| Formula | Space group | Method | Remark | Sr5Ta4O15–Sr5Sb4O15 mixing energy (P-3m1 endmembers as reference) [meV per atom] |
|---|---|---|---|---|
| trigonal Sr5Ta2Sb2O15 | P3m1 | GAM | doubtful: it includes the strain energy of another functional's geometry | -14.55 |